Simulation summary

We ran HSE06 on r2SCAN+rVV10 geometries on La,Ge-codoped t-Hf0.5Zr0.5O2 (P42/nmc) with 6.25% La and 3.12% Ge on the cation sublattice and 1.56% of O sites vacant for charge compensation (no applied stress, one SQS realization with cell contents Zr15Hf14La2GeO63) (remark: not checked against measurements) and found that its calculated band gap (counting any defect levels) is 5.81 eV.